Simulation summary

Q: What does r²SCAN give for magnesium sulphide (MgS) [R3m] (for T = 600 K)?
A: The phonon frequency below which 50% of the heat is carried is 97 cm⁻¹ and the phonon frequency below which 90% of the heat is carried is 191 cm⁻¹.

Task: estimate the r²SCAN result for InHfSbO6 [P-31c] (at 300 K).
Answer: median mean free path of heat-carrying phonons 83 nm, v_median of heat-carrying phonons 2.8 km/s and median phonon scattering time for heat-carrying modes 20 ps

Q: What does r²SCAN give for cobalt diphosphide (CoP2) [P21/c] (for T = 600 K)?
A: The κ_L along a is 24 W/m-K, the κ_L along b is 29 W/m-K and the phonon thermal conductivity parallel to c is 26 W/m-K.

Task: estimate the r2SCAN+SOC result for free holes in Bi2OF4 [C2/c].
Answer: maximum power factor divided by relaxation time at 300 K 11 ×10¹⁰ W/(m K² s), maximum power factor divided by relaxation time at 600 K 16 ×10¹⁰ W/(m K² s) and maximum power factor divided by relaxation time at 900 K 18 ×10¹⁰ W/(m K² s)

Q: What does r²SCAN give for Zr5GaSn3 [P63/mcm]?
A: The square root of the per-axis mean-square displacement (MSD) of Zr at 0 K is 0.037 angstrom, the square root of the per-axis mean-square displacement (MSD) of Ga at 0 K is 0.040 angstrom and the square root of the per-axis mean-square displacement (MSD) of Sn at 0 K is 0.035 angstrom.

Task: estimate the r2SCAN+rVV10 result for scandium(III) telluride (Sc2Te3) [P21/m].
Answer: specific isochoric heat capacity c_v at T = 298 K 0.253 J/(g K)

Q: What does r²SCAN give for Ba4LaTiNb3O15 [P3m1] (remark: has imaginary modes)?
A: The phonon ω_min (imaginary modes negative) is -99 cm⁻¹, the ω_max is 856 cm⁻¹ and the frequency of the highest longitudinal optical (LO) mode at the Γ point is 856 cm⁻¹.

Q: What does r²SCAN give for YIn(AsO4)2 [I-4m2] (remark: signs depend on the cell's orientation)?
A: The piezoelectric charge constant (d15) is 1.0 pC/N and the piezoelectric charge constant (d31) is 0.2 pC/N.

Q: What does r2SCAN+SOC give for electrons in Y3AlO6 [Cmc21]?
A: The absolute Seebeck coefficient S(T = 300 K) at doping level N = 1e+18 cm⁻³ is -502 μV K⁻¹, the absolute Seebeck coefficient S(T = 300 K) at doping level N = 1e+19 cm⁻³ is -313 μV K⁻¹, the absolute Seebeck coefficient S(T = 300 K) at doping level N = 1e+20 cm⁻³ is -178 μV K⁻¹ and the absolute Seebeck coefficient S(T = 300 K) at doping level N = 1e+21 cm⁻³ is -95 μV K⁻¹.

As measured, GaP (F-43m) has a piezoelectric coefficient e14 of -0.1 C/m² (single crystal, approximate, indirect measurement via resonance model, electro-optic acoustic resonance).
Task: estimate the r²SCAN result for zinc-blende gallium(III) phosphide [F-43m] (remark: signs depend on the cell's orientation).
Answer: e14 -0.14 C/m2

Q: What does r²SCAN give for SmPdTl [P-62m]?
A: The superconducting Tc at mu* = 0.10 in the absence of 4f moments is 1.1 K and the superconducting Tc at mu* = 0.16 in the absence of 4f moments is 0.33 K.

Q: What does r2SCAN+SOC give for BeGeP2 [I-42d] (remark: The undoped crystal's own electrons and holes change the coefficient by 10 μV/K or more up to 10¹⁸ per cm³ at 900 K, and the second set's often at heavier doping and lower temperature too. Those values hang on the gap, and on giving electrons and holes the same relaxation time. r2SCAN usually makes a gap too narrow. HSE06 gives these bands a gap of 1.58 eV)?
A: The thermopower S (undoped, a direction, 600 K) is -16 μV K⁻¹, the thermopower S (undoped, a direction, 900 K) is 25 μV K⁻¹, the intrinsic Seebeck coefficient along the c axis at 600 K is 339 μV K⁻¹ and the intrinsic Seebeck coefficient along the c axis at 900 K is 267 μV K⁻¹.

Task: estimate the r²SCAN result for RhAsS [Pca21] (remark: signs depend on the cell's orientation).
Answer: nonlinear optical coefficient d32 -13.6 pm/V, nonlinear optical coefficient d31 4.31 pm/V and nonlinear optical coefficient d33 -1.54 pm/V

Task: estimate the r²SCAN result for BaLaCuO2(BO3) [P4bm] (for T = 300 K).
Answer: median group velocity of heat-carrying phonons along the direction of lowest thermal conductivity 2.2 km/s and median lifetime of heat-carrying phonons along the direction of lowest thermal conductivity 10 ps

Task: estimate the HSE06+SOC result for electrons in MgZnTe2 [Pmn21].
Answer: maximum power factor per unit relaxation time (PF/τ) for Seebeck magnitudes ≥ 100 μV/K at 300 K 3.9 ×10¹⁰ W/(m K² s) and maximum power factor per unit relaxation time (PF/τ) for Seebeck magnitudes ≥ 100 μV/K at 600 K 21 ×10¹⁰ W/(m K² s)

Task: estimate the r2SCAN+U and HSE06 result for Zn2CrF6 [P21/c].
Answer: wavenumber ν̃ of the most intense IR line 368 cm⁻¹, intensity of the strongest IR band 380 km/mol, ΣI_IR 1993 km/mol and highest polar LO phonon frequency 558 cm⁻¹